At the PET-MAD-S 1.6 (machine-learned potential) level, Ba₂Cd₂Au₄ZnAg in C222 shows a formation energy of -0.53 eV/atom.
According to PET-OMAD-S (machine-learned potential), ScKTe₂ in P4̄2₁m has a formation energy of -1.00 eV/atom.
According to r2SCAN+D3(BJ), CuInSn in F4̄3m (remark: doubtful: it includes the strain energy of another functional's geometry) has a formation energy of -0.02 eV/atom.
According to MACE-MPA-0 (machine-learned potential), MgLu₃N in Pm3̄m has a formation energy of -0.76 eV/atom.
Experiment gives GeO2 (phase not stated) a formation enthalpy of -537.5 kJ/mol (298 K). At the GGA-PBEsol level, GeO₂ in C2/m shows a formation energy of -1.71 eV/atom.
According to rSCAN, LaNi2PC in Cmcm (remark: doubtful: it includes the strain energy of another functional's geometry) has a formation energy of -0.50 eV/atom.
According to HSE, HgZn₃STe₃ in P3m1 has a formation energy of -0.54 eV/atom.
According to rVV10, SnVTe₄ in P6̄m2 has a formation energy of -0.05 eV/atom.
At the GGA-PBEsol level, Hf3W3Ge2Si in P-62m shows a formation energy of -0.49 eV/atom.
At the RPA@r2SCAN level, ScZr₂HgN in P4/mmm shows a formation energy of -0.98 eV/atom.
At the GGA-PBEsol level, BaSrBiTaO₆ in R3 shows a formation energy of -2.61 eV/atom.
According to rVV10, Al2ZrN2 in R-3m has a formation energy of -1.02 eV/atom.
Experiment gives SnS2 (P-3m1) a formation enthalpy of -153.55 kJ/mol (298 K). According to vdW-DF, SnS₂ in Pbcn has a formation energy of -0.33 eV/atom.
According to r2SCAN+rVV10, LiScPb2O6 in R3 has a formation energy of -1.91 eV/atom.
At the DFT-LDA level, In₄N₂AsSb in Pmm2 (remark: doubtful: it includes the strain energy of another functional's geometry) shows a formation energy of 0.12 eV/atom.
At the PET-OMAD-S (machine-learned potential) level, SnSTe in P63mc (remark: doubtful: it includes the strain energy of another functional's geometry) shows a formation energy of -0.17 eV/atom.
At the r²SCAN level, TiMoN₂ in P312 shows a formation energy of -1.12 eV/atom.
According to r²SCAN, SnGeSeTe in R3m has a formation energy of -0.21 eV/atom.
According to GGA-PBEsol, SrLuAgSe₃ in C2/m has a formation energy of -1.46 eV/atom.
At the DFT-LDA level, Be2GeSiP4 in I-4 (remark: doubtful: it includes the strain energy of another functional's geometry) shows a formation energy of -0.34 eV/atom.
According to optB88-vdW, Be₂Si₂P₃Sb in C2 (remark: doubtful: it includes the strain energy of another functional's geometry) has a formation energy of -0.26 eV/atom.
According to r2SCAN+D3(BJ), Ba₂Sb₂Se₅ in P2₁/c (remark: doubtful: it includes the strain energy of another functional's geometry) has a formation energy of -1.22 eV/atom.
According to r2SCAN+rVV10, GeIn₂S₂Te₂ in R3m has a formation energy of -0.44 eV/atom.
According to r²SCAN, RbZn4P2As in P4/mmm has a formation energy of -0.39 eV/atom.